Calculated properties

| Compound | Space group | System | Functional | Remark | Effective vibrational quantum ħΩ at charge +2 along the generalized coordinate Q between charge states +2 and +1 [meV] | Franck–Condon relaxation energy in charge state +1 after a vertical transition from charge state +2 [eV] | Huang–Rhys factor on the q = +1 potential energy surface, starting from the q = +2 structure | Effective vibrational quantum ħΩ at charge +1 along the generalized coordinate Q between charge states +2 and +1 [meV] | 0 K emission peak width (FWHM) for capture of a CBM electron by the +2 charge state [eV] |
|---|---|---|---|---|---|---|---|---|---|
| monoclinic HfO2 | P21/c | Mn on Hf's site, net spin 5 μB at charge +2 and 4 μB at charge +1 | DFT-HSE06 | the spin is unsure; such values missed their lab check | 25 | 1.01 | 31 | 26 | 0.45 |